Calculated properties

Task: estimate the HISS result for HfSiCSn (#156).
Answer: N(E) within ~0.2 eV of EF 0.446 states/eV per atom and Fermi velocity averaged over the Fermi surface 3.571 10⁵ m/s

Q: What does OFR2 give for GaMoN2 (#156)?
A: The N(E) within ~0.2 eV of EF is 0.567 states/eV per atom and the Fermi velocity averaged over the Fermi surface is 3.078 10⁵ m/s.

Task: estimate the WC result for Mo5Sc (#12) (at p = 6 GPa).
Answer: N(E) within ~0.2 eV of EF 0.666 states/eV per atom

Task: estimate the MS-PBEl result for In5PAs2Sb2 (#12).
Answer: N(E) within ~0.2 eV of EF 0.500 states/eV per atom

Task: estimate the WC result for CuLaSi (#194).
Answer: N(E) within ~0.2 eV of EF 0.537 states/eV per atom

Q: What does rev-vdW-DF2 give for AgLiAu6 (#65)?
A: The N(E) within ~0.2 eV of EF is 0.287 states/eV per atom.

Task: estimate the HSE12s result for GaZnCuTi (#47) (lattice parameters set to TiAuZnGa values) (remark: doubtful: the k-mesh, or the interpolation on it, may be too coarse).
Answer: N(E) within ~0.2 eV of EF 0.515 states/eV per atom and Fermi velocity averaged over the Fermi surface 4.831 10⁵ m/s

Q: What does DFT-HSE06 give for Hf2CS (R-3m)?
A: The N(E) within ~0.2 eV of EF is 0.239 states/eV per atom and the Fermi velocity averaged over the Fermi surface is 4.763 10⁵ m/s.

Q: What does HSE12 give for Ti6O (#162)?
A: The N(E) within ~0.2 eV of EF is 0.400 states/eV per atom.

Task: estimate the DFT-HSE06 result for NiRuSrO6 (#149) (remark: doubtful: the run may have ended in a false, metastable or unconverged electronic or spin state).
Answer: N(E) within ~0.2 eV of EF 0.260 states/eV per atom

Task: estimate the SOGGA result for Zn3Rh2La (#191).
Answer: N(E) within ~0.2 eV of EF 0.510 states/eV per atom

Task: estimate the DFT-HSE06 result for GaSrSi (#109).
Answer: N(E) within ~0.2 eV of EF 0.336 states/eV per atom

Q: What does SCAN give for MgAs2 (#11)?
A: The N(E) within ~0.2 eV of EF is 0.147 states/eV per atom.

Task: estimate the HISS result for SnTaZr (#129).
Answer: N(E) within ~0.2 eV of EF 0.349 states/eV per atom

Q: What does DFT-r2SCAN give for Cd5Se4Te (#139)?
A: The N(E) within ~0.2 eV of EF is 0.132 states/eV per atom.

Task: estimate the LDA (VWN) result for InRh2Ta2 (#139).
Answer: N(E) within ~0.2 eV of EF 0.726 states/eV per atom